DFT results

mBEEF gives Ru4IrPdGe2 (P-4m2) (remark: doubtful: it includes the strain energy of another functional's geometry) a formation energy of -0.06 eV per atom.
r2SCAN gives Ti8Co3Ag (P4/mmm) a formation energy of -0.23 eV per atom.
HSE06+D3(BJ) gives NbPtSSe3 (P3m1) a formation energy of -0.71 eV per atom.
PBEsol gives Au4Hf2Se5S (Pm) a formation energy of -0.55 eV per atom.
LDA gives Ti2CoAl5 (C2/m) a formation energy of -0.26 eV per atom.
r²SCAN+SOC predicts that NbWMoS6 (P3m1) (remark: doubtful: it includes the strain energy of another functional's geometry) has a formation energy of -1.02 eV per atom.
PBEsol predicts that HfZrC2 (P3m1) has a formation energy of -0.88 eV per atom.
PBEsol predicts that Mn2Se3 (P2_1/m) has a formation energy of -0.43 eV per atom.
RPA@r²SCAN predicts that RbInBiH (P3m1) has a formation energy of -0.28 eV per atom.
PET-MAD-S 1.6 (machine-learned potential) gives HfZr3Si2Ge2 (Pm) a formation energy of -0.89 eV per atom.
PET-MAD-S 1.6+D3(BJ) (machine-learned potential) gives CaSbS2F (P4/nmm) a formation energy of -2.00 eV per atom.
rVV10 gives C16H28CuN2O2 (C2/c) a formation energy of -0.23 eV per atom.
PET-OMat-S (machine-learned potential) gives Pd6Te (R-3m) a formation energy of -0.15 eV per atom.
LDA predicts that V5RhGa2 (P-4m2) (remark: doubtful: it includes the strain energy of another functional's geometry) has a formation energy of -0.36 eV per atom.
r2SCAN gives Zr3CrAl3Si2 (P-62m) a formation energy of -0.56 eV per atom.
LDA predicts that HfCr3Al2C2 (P3m1) has a formation energy of -0.29 eV per atom.